adsorbate-free Si(001)-(2×1), reaction Si2H6(g) → SiH3* + SiH3* (dissociative adsorption; the two halves go to the two atoms of one dimer) at whichever two nearby dimer atoms give the lowest path (bare Si and bare Si), 2.36 nm² cell by RPBE//r2SCAN+rVV10 (remark: not checked against measurements) => energy of adsorption before reaction, with negative values for bound states 0.14 eV, reaction energy ΔE, separated reactants → product -1.76 eV
SiHCl3 on an initially clean (010) face of NiSi, orthorhombic Pnma cell, shortest axis b, coverage 0.89 per nm², intact by rev-vdW-DF2 (remark: may include a relaxation of the slab itself; the thin slab distorts; the surface is metastable, as it has a lower form; at best metastable, as a reacted form is lower in r2SCAN+rVV10) => shortest Cl-Ni bond length between adsorbate and surface 2.29 Å
MeNCH2 adsorbed on α-cristobalite SiO2(101) with 4.9 single silanols per nm², coverage 0.61 per nm², intact by ωB97M-V//r2SCAN+rVV10 (remark: the same calculation in r2SCAN+rVV10 missed its lab check) => E_ads (negative for stable adsorption) -0.74 eV
Y,Sc-codoped polar orthorhombic (Pca2_1) Hf0.5Zr0.5O2 with Y on 6.25% and Sc on 6.25% of the cation sites and compensating vacancies on 3.12% of the O sites, stress-free, one quasi-random Hf14Zr14Y2Sc2O62 cell, uniform polarization reversal with oxygen crossing the cation planes, through Pbcm by r2SCAN+rVV10 (remark: this method missed its lab check; the polar phase is strongly distorted; real films switch at far lower fields) => intrinsic coercive field for forward switching, from the steepest slope of the energy path 23.4 MV/cm, intrinsic coercive field for backward switching, from the steepest slope of the energy path 22.4 MV/cm
gaseous CH3CCCCH, 10 Pa in 100 Pa of N2 by unimolecular rate theory on ωB97M(2)//PBE0-D3(BJ) (remark: the same calculation in ωB97M-V missed its lab check on main-group rates; faster routes may be missing) => log k upper limit (base 10, k in s⁻¹) for total one-step unimolecular decomposition at 100 °C -35.6, log k upper limit (base 10, k in s⁻¹) for total one-step unimolecular decomposition at 200 °C -24.5, log k upper limit (base 10, k in s⁻¹) for total one-step unimolecular decomposition at 300 °C -17.2, log k upper limit (base 10, k in s⁻¹) for total one-step unimolecular decomposition at 400 °C -12.1, conservative (lower-bound) decomposition temperature, total one-step unimolecular rate of 0.01 s⁻¹ 755 °C
gas-phase dissociative ionization e⁻ + TiCp(OH)3 → TiCp(OH)2 + OH⁺ + 2 e⁻ by B2GP-PLYP-D3(BJ)//ωB97X-D3(BJ) (remark: not checked against measurements) => minimum energy thermochemically required for the reaction at 0 K 17.04 eV
CO2 adsorbed on the clean α-Al2O3(0001) surface, coverage 0.73 per nm², intact by HSE06-D3//r2SCAN+rVV10 => E_ads (negative for stable adsorption) -1.47 eV
SiH2 on freestanding 1L-MoS2, coverage 0.72 per nm², intact by rev-vdW-DF2//r2SCAN+rVV10 (remark: not checked against measurements) => E_ads (negative for stable adsorption) -1.13 eV
c-CH(CH2CH3)CH2CH2CH2CH2CH2/Mo(110) by rev-vdW-DF2 (remark: this method missed its lab check) => adsorption energy (negative values indicate binding) -0.82 eV, formation energy (reference species: CH4(g), H2(g)) 4.18 eV
the aqueous cleavage of the Hf-O bond of Hf(OH)3-OHf(OH)3 (a cluster model of HfO2) by HF2⁻, 3 further explicit waters, etchant at 1 mol/L, a path on which the metal first binds the new group by ωB97M-V/SMD//B3LYP-D4 (remark: this method missed its lab check; the change with temperature is unreliable; the metal has fewer neighbors than in many solids, so may react far more easily than its film; the metal may hold too few waters; ωB97M-V's barriers on metals are below measured ones; forms with a further bridge, which can be much lower, were left out) => ΔG‡ at 80 °C (maximum rise in G from the reactants or any prior minimum) 47.5 kJ mol⁻¹, log10 of the pseudo-first-order Eyring rate constant per bond in s⁻¹ at 80 °C and 1 mol/L etchant 5.8
the gas-phase ion-pair formation e⁻ + GeCl(NMe2) → Ge(NMe2)⁺ + Cl⁻ + e⁻ by r2SCAN-D4//ωB97X-D3(BJ) (remark: not checked against measurements) => minimum energy thermochemically required for the reaction at 0 K 7.21 eV
the gas-phase ion-pair formation e⁻ + AlH(NMe2) → Al(NMe2)⁺ + H⁻ + e⁻ by r2SCAN-D4//ωB97X-D3(BJ) (remark: not checked against measurements) => minimum energy thermochemically required for the reaction at 0 K 9.02 eV
wurtzite beryllia (space group P6_3mc, #186), interstitial H (H_i), charge +1, atom: Be with 4 O at 1.59 to 1.72 Å and 3 Be at 2.16 Å, 1.8 Å from the defect by r2SCAN ΔSCF (remark: such values missed their lab check, which had only other elements) => Be 1s binding energy shift with respect to the pristine bulk 1.13 eV, Be 1s initial-state CLS vs. defect-free bulk 1.17 eV, ΔEB(Be 1s) due to final-state effects (vs. the pristine host) -0.04 eV
gas-phase reaction Al(CH3CH(CH2)CH3)2(Me-amd) → Al(CH3CH(CH2)CH3)2 + Me-amd, Me-amd: N,N'-dimethylacetamidinate by r2SCAN-D4//PBE0-D3(BJ) (remark: not checked against measurements) => ΔHr(T = 298 K) 475.5 kJ mol⁻¹
V_O + F near the interface of a-SiO2 on a-InGaZnO4, 5.6 Å into the amorphous SiO2 from interface 1 by r2SCAN (remark: one site in one model; not checked against measurements) => ΔE_pass relative to F2 molecules, EF at mid-gap of a-InGaZnO4 (negative = exothermic) -4.54 eV, E_reaction (passivation by HF, −1/2 H2) at EF = E_midgap of a-InGaZnO4, negative for exothermic -1.72 eV
cubic aluminium phosphide, Al-site Sb (Sb_Al), neutral, 1e20 defects/cm³ by PBEsol (partly with r2SCAN force constants) + T-matrix and Boltzmann transport (remark: the same calculation in r2SCAN missed its lab check; from a small supercell, whose images affect the defect strongly; the force constants are rough) => mean phonon-defect scattering rate at 1 THz (force-constant perturbation only) 4.8 ns⁻¹, mean phonon-defect scattering rate at 1.5 THz (force-constant perturbation only) 83 ns⁻¹, mean phonon-defect scattering rate at 2 THz (force-constant perturbation only) 510 ns⁻¹, mean phonon-defect scattering rate at 3 THz (force-constant perturbation only) 120 ns⁻¹, mean phonon-defect scattering rate at 4 THz (force-constant perturbation only) 76 ns⁻¹, mean phonon-defect scattering rate at 6 THz (force-constant perturbation only) 48 ns⁻¹
amorphous HfO2 with 6.7 OH per nm², reaction [C5H13O2Si]* + Ru(tmm)(CO)3 → [C5H13O2Si]Ru(tmm)(CO)2* + CO (Ru(tmm)(CO)3 = tricarbonyl(trimethylenemethane)ruthenium) at a full inhibitor layer of trimethoxy(propyl)silane (bound by Si(nPr)(OMe)3 + H* → SiC5H13O2* + CH4O; 2.5 per nm²), 1.19 nm² cell by ωB97M-V//r2SCAN+rVV10 (remark: not checked against measurements; one patch of a glass that a learned potential made) => apparent activation energy relative to the separated reactants 1.08 eV, activation energy Ea referenced to the adsorbed state 1.67 eV, final-state energy with products adsorbed, relative to reactants at infinite separation 0.80 eV, reaction energy from the separated reactants to the separated products 0.82 eV
ordered Ga0.125Al0.875N (space group Cm, #8), Al-site B (B_Al), an ordered alloy, on the 4b site with 4 N neighbours at a mean 1.89 Å, with the pure elements as reservoirs by r2SCAN with HSE06 band edges (remark: not checked against measurements) => formation energy ΔEf with the Fermi level at the center of the bandgap 2.53 eV, favoured charge state with the Fermi energy at the middle of the band gap 0.00 e
amorphous phase of InGaZnO4 (3 K/ps quench), Ga atom (bonded to 5 O at 1.83 to 2.18 Å), defect-free, quenched sample 5 by r2SCAN (remark: such values missed their lab check; a learned potential made the glass) => C_Q(⁷¹Ga) 12.4 MHz, EFG asymmetry parameter η 0.10
zincblende aluminium arsenide, interstitial O (O_i), charge -2, no free-carrier scattering, 1e20 defects/cm³ by PBEsol (partly with r2SCAN force constants) + T-matrix and Boltzmann transport (remark: the same calculation in r2SCAN missed its lab check on dopants that give free carriers; the defect's scattering is probably a little low) => κph at T = 200 K 39.6 W/(m·K), κph at T = 400 K 23.2 W/(m·K), κph at T = 600 K 16.7 W/(m·K)
reaction SiH3CH3* → SiH2CH3* + H* on Si-terminated ZrSi2(021) (axes c < a < b) by harmonic transition-state theory on RPBE//rev-vdW-DF2 (remark: DFT didn't follow the whole path; the reactant is unbound in this method, so this means little) => log10(kf/s⁻¹) at 200 °C 9.2, log10(kf/s⁻¹) at 300 °C 9.7, log10(kf/s⁻¹) at 400 °C 10.1
wurtzite cadmium(II) sulfide (space group P6_3mc, #186), Cd-site C (C_Cd) by r2SCAN+rVV10 with HSE06 band edges => E_ZPL (electron capture, initial charge +2) 1.29 eV, dFC (electron capture, initial charge state +2) 0.45 eV, mean energy of the phonons coupled to electron capture by a center of charge +2 28 meV, lower-bound Huang-Rhys factor for capture of an electron by the defect with charge +2 15.8, configuration-coordinate crossing-point barrier for electron capture by the +2 charge state 0.40 eV, emission linewidth at 300 K for electron capture by the +2 charge state 0.37 eV
gas-phase reaction AsCl2(OtBu) → AsCl2 + OtBu by a collision-limit estimate on CCSD(T)//PBE0-D3(BJ) (remark: not checked against measurements) => upper limit of log10 k∞ (k∞ in s⁻¹) at 200 °C -14.4, upper limit of log10 k∞ (k∞ in s⁻¹) at 300 °C -8.4, upper limit of log10 k∞ (k∞ in s⁻¹) at 400 °C -4.3
gas-phase ion-pair formation e⁻ + Co(MeCp) → Co⁺ + MeCp⁻ + e⁻ by CCSD(T)//ωB97X-D3(BJ) (remark: not checked against measurements) => minimum energy thermochemically required for the reaction at 0 K 9.07 eV